crystal  system  functional  remark  log10 of the reactive sticking probability at 300 °C, assuming no blocking by the layer
the reaction Ru(CO)5* → Ru(CO)4* + CO* on Al-terminated RuAl(100) precovered with 6.2 CO per nm²  1.61 nm² cell  harmonic transition-state theory on RPBE//rev-vdW-DF2  any barrier to entering the layer is left out; may be too fast, as any rise to the separated fragments isn't counted  -8.3